First-principles data

Q: What does r²SCAN+rVV10 give for a single Re atom on free-standing graphene with a six-atom hole (one ring) (remark: not checked against measurements; the atom falls into the opening, which then holds it; leaving the opening costs more)?
A: The out-of-plane migration barrier through the layer from the landing site is 0.00 eV.

Task: estimate the HSE06 on r²SCAN geometries result for an O atom (bonded to 1 In and 2 Ga at 1.82 to 2.24 Å) in amorphous 2:2:1 indium-gallium-zinc oxide (melt-quench model no. 2, without defects) (remark: such values missed their lab check; a learned potential made the glass).
Answer: C_Q(¹⁷O) 4.69 MHz

Q: What does ωB97M-V//ωB97X-D3(BJ) give for gaseous BMe2(OSiH3) (name: dimethyl(siloxy)borane)?
A: The carbon 2p content of the orbital vacated by vertical electron removal is 44 %, the oxygen 2p content of the orbital vacated by vertical electron removal is 30 %, the hydrogen 1s content of the orbital vacated by vertical electron removal is 11 %, the boron 2p content of the orbital vacated by vertical electron removal is 8 % and the RMS radius of the vertically ionized orbital is 1.9 Å.

Task: estimate the PBEsol on HSE06 geometries result for the oxygen–phosphorus complex (O_C–P_Si) in 4H-SiC (P6₃mc) (4H polytype, charge +2, spin 1/2, on the hexagonal site of C and the quasi-cubic site of Si, about Cs symmetry, nucleus: C with 4 Si at 1.88 to 1.89 Å, 4.58 Å from the atom with the most spin).
Answer: ¹³C isotropic hyperfine parameter a_iso 12.0 MHz, b(¹³C) (where A∥ = a + 2b) 2.26 MHz and net spin within the atom's Voronoi cell 0.022 electrons

Q: What does harmonic transition-state theory on optB88-vdW//rev-vdW-DF2 give for the Ta(CH₃)₃Cl₂* + AlI₃* → Ta(CH₃)₃Cl* + AlClI₃* step on the (110) surface of Al₃Ta with Al termination (remark: the same calculation in rev-vdW-DF2 missed its lab check on barriers; a bond is so stretched that an adsorbate may be little more than its pieces; no saddle was found on the path; further bonds break past the saddle)?
A: The log10(k_rev/s⁻¹) at 300 °C, per site at unit coverages is 3.0.

Task: estimate the transition-state theory on HSE06-D3(BJ)//r²SCAN+rVV10 result for the reaction O-H* + GaMe3 → O-GaMe2* + CH4 (first ligand exchange) on hydroxylated rutile SnO2(110), with 4.7 terminal OH and 4.7 bridging OH per nm² (1.29 nm² cell) (remark: r2SCAN+rVV10 missed its lab check on barriers; a higher saddle may lie on the way; sensitive to the slab's thickness).
Answer: log10 of the reaction rate per free site in s⁻¹ from the gas at 1 Torr and 200 °C 4.1, log10 of the reaction rate per free site in s⁻¹ from the gas at 1 Torr and 300 °C 3.4, log10 of the reaction rate per free site in s⁻¹ from the gas at 1 Torr and 400 °C 2.9, log10 of the rate constant in s⁻¹ from the adsorbed state at 100 °C 7.1, log10 of the rate constant in s⁻¹ from the adsorbed state at 200 °C 8.2 and log10 of the rate constant in s⁻¹ from the adsorbed state at 300 °C 9.0

Q: What does RPBE//rev-vdW-DF2 give for the reaction CHOH* → HCO* + H* on W(110) (remark: not checked against measurements)?
A: The reaction energy E_rxn, non-interacting separate adsorbates is -1.45 eV.

Q: What does transition-state theory on rev-vdW-DF2//r²SCAN+rVV10 give for HfI4 adsorbed on a full inhibitor layer of 3-hexyne (bound by hexyne → C6H9* + ½ H2; 3.2 per nm²) on bare Ru(0001) (1.57 nm² cell, gas at 10 Pa) (remark: not checked against measurements; with estimated vibrations)?
A: The log10 of the equilibrium fractional coverage of the molecular (non-dissociated) precursor state at 250 °C, ignoring its reactions is -10.0.

Task: estimate the transition-state theory on r²SCAN+rVV10 result for the reaction O-H* + InMe3 → O-InMe2* + CH4 (first ligand exchange) on hydroxylated In₂O₃ (bixbyite) (111), 3.4 bridging OH/nm^2 (1.78 nm² slab cell) (remark: this method missed its lab check on barriers).
Answer: log10 of the rate constant in s⁻¹ from the adsorbed state at 100 °C 4.1, log10 of the rate constant in s⁻¹ from the adsorbed state at 200 °C 6.0, log10 of the rate constant in s⁻¹ from the adsorbed state at 300 °C 7.2 and log10 of the rate constant in s⁻¹ from the adsorbed state at 400 °C 8.1

Q: What does r²SCAN+SOC + Boltzmann transport with a constant relaxation time give for LuNi4As2 (P42/mnm) (r2SCAN structure) (remark: the same calculation in r2SCAN missed its lab check on Hall coefficients for a constant mean free path; the mean Hall coefficient's sign depends on the scattering that is assumed; so anisotropic that a polycrystal's value can lie far from the mean)?
A: The ordinary R_H (B ∥ a, B → 0, 295 K) is 1.30 ×10⁻¹⁰ m³/C, the ordinary part of the weak-field Hall coefficient at 295 K for H//c (R_H < 0 if electron-like) is 6.89 ×10⁻¹⁰ m³/C and the low-field ordinary Hall constant at 295 K, averaged over field directions (positive if hole-like) is 3.16 ×10⁻¹⁰ m³/C.

Task: estimate the r²SCAN result for an O atom (bonded to 2 In and 2 Zn; 2.23 Å from the defect) at an O vacancy (charge +2; the missing O was bonded to 2 In and 2 Zn; nearest metals In at 2.0 Å, Zn at 2.5 Å, In at 2.6 Å, Zn at 3.1 Å and Zn at 3.3 Å) in low-density a-InGaZnO₄ model with ρ = 5.53 g·cm⁻³ (remark: not checked against measurements; a learned potential made the glass; includes a lasting rearrangement of the glass; without the cell's charged background, about 0.2 eV higher per unit of positive charge; with the core hole its sign may differ).
Answer: O 1s binding energy shift in the initial-state approximation, relative to the O mean in the pristine film 0.08 eV and defect-induced initial-state shift in the O 1s binding energy of the same atom 0.17 eV

Task: estimate the r²SCAN result for a Ga atom (neighbours O at 1.83, 1.86 and 1.97 Å; nearest metal Zn at 2.68 Å; 1.58 Å from the defect) with the most spin in its sphere at an O vacancy (charge +1; the missing O was bonded to 1 Ga and 2 Zn; nearest metals Ga at 1.6 Å, Zn at 1.8 Å, Zn at 2.3 Å, Ga at 3.1 Å and Ga at 3.5 Å) in amorphous Ga-Zn oxide (Ga:Zn = 1:1) (remark: not checked against measurements; a learned potential made the glass; this method's Ga and In couplings were 30 to 70% too small in two measured radicals; the isotropic part lacks core polarization; this form is never the stable one in HSE06).
Answer: A_iso(⁶⁹Ga) 1996 MHz, smallest-magnitude principal value of the ⁶⁹Ga hyperfine tensor 1921 MHz, principal ⁶⁹Ga hyperfine coupling constant of intermediate magnitude 1923 MHz and ⁶⁹Ga hyperfine principal value (largest in magnitude) 2143 MHz

Q: What does PBEsol on HSE06 geometries give for a nickel atom occupying a hafnium lattice site (Ni_Hf) in m-HfO₂ (charge 0, spin 1, about C1 symmetry, nucleus: Hf with 7 O at 2.04 to 2.25 Å, 3.82 Å from the atom with the most spin) (remark: the ground state is unsure; not a gapped ground state in this method)?
A: The net spin within the atom's Voronoi cell is -0.008 electrons.

Task: estimate the r²SCAN+rVV10//rev-vdW-DF2 result for the elementary step SiH₃N(C(CH₃)(NCH₃))(CH₃)* → SiH₂N(C(CH₃)(NCH₃))(CH₃)* + H* on the (111) surface of iridium (remark: the same calculation in rev-vdW-DF2 missed its lab check; it probably has a faster way to split; no saddle, as the path falls straight to the products; a reactant or product has no intact minimum; further bonds break past the saddle).
Answer: peak energy of the proposed reaction pathway with respect to the gaseous reactant -4.28 eV

Task: estimate the RPBE ΔSCF on r²SCAN+rVV10 geometries result for a surface Ni atom (bonded to H and 4 Si, and to B of the adsorbate; 0.2 Å above the adsorbate-free surface's top heavy atom) beside reacted B2H6 (split into B2H5 (on Ni and Si) and H (on Si)) on clean NiSi(010) surface (indexed in Pnma with b as the shortest axis) (surface coverage 0.89 nm⁻²) (remark: its lab check passed, but had no case like this; the thin slab distorts; the surface is metastable, as it has a lower form; other products may be lower).
Answer: Ni 2p3/2 BE shift from the substrate signal -0.63 eV

Task: estimate the RPBE result for B11 TiCu (remark: not checked against measurements).
Answer: ρ₀λ product along a (constant mean free path approximation) 10.2 ×10⁻¹⁶ Ω m², ρ₀λ product along c (constant mean free path approximation) 15.3 ×10⁻¹⁶ Ω m² and product of bulk resistivity and electron mean free path, averaged over current directions, with constant mean free path 11.4 ×10⁻¹⁶ Ω m²

Task: estimate the r²SCAN+rVV10 result for an O atom (bonded to C and Si, and to 2 Mo of the surface) of intact adsorbed Si(OEt)4 on uncovered (110) face of molybdenum (surface coverage 0.89 nm⁻²) (remark: partly dissociated, with a bond stretched by over 18%).
Answer: d(O–C) 1.46 Å, d(O–Si) 1.94 Å, shortest O–Mo_surf bond distance 2.21 Å, longest adsorbate–surface O–Mo bond 2.38 Å and z coordinate relative to the highest non-hydrogen atom of the slab without adsorbate 1.9 Å

Q: What does r²SCAN give for an O atom (bonded to 1 In and 2 Ga; 3.72 Å from the defect) at an O vacancy (charge +2; the missing O was bonded to 2 In and 1 Ga; nearest metals In at 2.0 Å, In at 2.4 Å, Ga at 2.6 Å, Ga at 3.0 Å and Ga at 3.4 Å) in amorphous 3:2:1 indium-gallium-zinc oxide (remark: not checked against measurements; a learned potential made the glass; without the cell's charged background, about 0.2 eV higher per unit of positive charge; with the core hole its sign may differ)?
A: The O 1s binding energy shift in the initial-state approximation, relative to the O mean in the pristine film is 0.04 eV and the defect-induced initial-state shift in the O 1s binding energy of the same atom is -0.03 eV.

Q: What does r²SCAN-D4//ωB97X-D3(BJ) give for the gas-phase insertion MoO2Cl2 + SiF2 → MoO2(SiClF2)Cl (remark: the same calculation in ωB97M-V missed its lab check on transition metals' reaction enthalpies; a species has a lower, rearranged form)?
A: The ΔH of reaction at 298 K is -115.2 kJ/mol.

Task: estimate the r²SCAN+rVV10 result for SiH(NMe2)3 adsorbed on bare Pt(111) (coverage 0.94 per nm², reacted: split into SiC6H18N3 (on Pt) and H (on Pt), 1 Si-H bond opened) (remark: this method missed its lab check; other products may be lower).
Answer: reactive chemisorption energy, gas-phase reference (negative = exothermic) -3.58 eV

Task: estimate the HSE06 on r²SCAN geometries result for a Ga atom (bonded to 4 O; 3.77 Å from the defect) at interstitial H (charge -1; as a hydroxyl; nearest metals Zn at 2.5 Å, Zn at 2.6 Å, In at 2.6 Å, In at 2.8 Å and Ga at 2.8 Å) in amorphous In-Ga-Zn oxide (In:Ga:Zn = 2:1:1) (remark: such values missed their lab check; a learned potential made the glass; metals trap two of the electrons, and in HSE06 such forms are almost never as stable as charge +1; includes a lasting rearrangement of the glass).
Answer: ⁷¹Ga quadrupolar coupling constant C_Q 11.9 MHz

Task: estimate the r²SCAN+rVV10 result for the reaction CHO2* + H2 → HCOOH + H* at a full inhibitor layer of HCOOH (bound by HCOOH → CHO2* + ½ H2; 6.7 per nm²) on clean (111) facet of Cu (lateral cell area: 1.48 nm²) (remark: this method missed its lab check on layers' densities and losses).
Answer: barrier height measured from the adsorbed state 0.58 eV, TS energy relative to separated reactants 0.48 eV, ΔE_rxn (separated reactants → adsorbed products) -0.50 eV, ΔE_r for non-interacting reactants going to non-interacting products 0.57 eV and reaction energy for desorption of the gaseous product 1.08 eV

Q: What does PBEsol ΔSCF on r²SCAN+rVV10 geometries give for a C atom (in CH2O; bonded to 2 H and O, and to O of the surface) of reacted HCHO (turned into CH3O2 (with OH from the slab, on Al)) on amorphous Al₂O₃ with a surface OH density of 7.2 nm⁻² (surface coverage 0.90 nm⁻²) (remark: not checked against measurements; one small patch, and a learned potential made the glass; the surface is metastable, as it has a lower form; other products may be lower)?
A: The ΔBE(C 1s) vs. C bonded to 2 H and O in HCHO(g) is -2.05 eV.

Task: estimate the a collision-limit estimate on CCSD(T)//PBE0-D3(BJ) result for the gas-phase reaction AlH2F → AlHF + H (remark: not checked against measurements).
Answer: log₁₀ of the upper-bound high-pressure-limit rate coefficient in s⁻¹ at 200 °C -22.4, log₁₀ of the upper-bound high-pressure-limit rate coefficient in s⁻¹ at 300 °C -15.5 and log₁₀ of the upper-bound high-pressure-limit rate coefficient in s⁻¹ at 400 °C -10.7

Q: What does rev-vdW-DF2//r²SCAN+rVV10 give for adsorbed TaF₅ on unpassivated Ge(100) with a p(2×2) buckled-dimer reconstruction (molecular adsorbate, areal density 0.78 nm⁻²) (remark: the same calculation in r2SCAN+rVV10 missed its lab check; counts from the monomer, though the vapour can be largely dimers)?
A: The energy of adsorption, negative when adsorption is favorable is -0.79 eV.

Task: estimate the HSE06 result for the zirconium–hydrogen complex (Zr_Si–Hᵢ) in alpha-quartz SiO₂ (P3₂21) (charge 0, spin 1/2, about C1 symmetry, nucleus: O with 2 Si at 1.61 Å, 3.72 Å from the atom with the most spin) (remark: this charge is never the stable one).
Answer: ¹⁷O A_iso -24.1 MHz, ¹⁷O anisotropic hfi parameter (A∥ − a)/2 -3.75 MHz, eQV_zz/h at the ¹⁷O nucleus -5.66 MHz, EFG asymmetry (V_xx − V_yy)/V_zz 0.23, net spin within the atom's Voronoi cell 0.041 electrons and l = 0 projected spin population in the atom's PAW sphere 0.003 electrons

Task: estimate the ωB97X-D3(BJ) result for gaseous GeFCl3⁻ (doublet, anion of: trichlorofluorogermane).
Answer: Ge Hirshfeld charge 0.27 e, F Hirshfeld charge -0.29 e, Hirshfeld q_min(Cl) -0.35 e, most positive Hirshfeld charge on a single Cl atom -0.28 e, unpaired spin population on germanium from Hirshfeld analysis 0.42 and unpaired spin population on fluorine from Hirshfeld analysis 0.02

Q: What does r²SCAN + a Boltzmann size-effect model give for rhombohedral La1 Ni2 Si1 (R3̄m) ((101̄1)-oriented single crystal, current in the (101̄1) plane at 90° to [1̄21̄0], completely diffuse boundary scattering at the surfaces) (remark: not checked against measurements; its bulk resistivity comes from a calculation that missed its lab check)?
A: The resistivity at 295 K for a film thickness of 5 nm is 74.0 uOhm cm, the resistivity at 295 K for a film thickness of 10 nm is 59.2 uOhm cm and the resistivity at 295 K for a film thickness of 20 nm is 51.5 uOhm cm.

Task: estimate the transition-state theory on r²SCAN+rVV10 result for the reaction Cl* + H* → HCl(g) (recombinative desorption) at two neighbouring top atoms (Si-Cl and Ge-H) on H/Si(111) surface, H-covered everywhere but the reaction site (1.15 nm² slab cell) (remark: this method missed its lab check on barriers; a state with two lone dangling bonds may have a lower, spin-polarized form; the products lie above the transition state; the saddle may be that of another motion).
Answer: log k (base 10, s⁻¹), 400 °C -5.9, log k (base 10, s⁻¹), 600 °C -1.3, log k (base 10, s⁻¹), 800 °C 1.7 and log k (base 10, s⁻¹), 1000 °C 3.7

Task: estimate the r²SCAN ΔSCF result for an O atom (of a hydroxyl; neighbours Ga at 2.05 Å (which has 5 O), Ga at 2.09 Å (6 O), In at 2.38 Å (5 O); H at 0.969 Å; 0.97 Å from the defect) at interstitial H (charge -1; as a hydroxyl; nearest metals Ga at 2.3 Å, Ga at 2.4 Å, Ga at 2.5 Å, In at 2.5 Å and In at 2.8 Å) in amorphous In-Ga-Zn oxide (In:Ga:Zn = 2:3:1) (remark: a learned potential made the glass; it may ionize in a larger cell; metals trap two of the electrons, and in HSE06 such forms are almost never as stable as charge +1; without the cell's charged background, about 0.2 eV higher per unit of positive charge).
Answer: O 1s core-level binding energy shift relative to the O average in the defect-free film 0.49 eV

Task: estimate the CCSD(T)//PBE0-D3(BJ) result for the gas-phase reaction InH2Br → InHBr + H (remark: not checked against measurements).
Answer: bond-breaking enthalpy at 298 K 288.8 kJ/mol

Task: estimate the ωB97M-V//ωB97X-D3(BJ) result for the gas-phase ion-pair formation e⁻ + AsS → As⁺ + S⁻ + e⁻ (remark: not checked against measurements; an atom's spin-orbit lowering may be too small).
Answer: thermochemical reaction threshold ΔE(0 K) 11.46 eV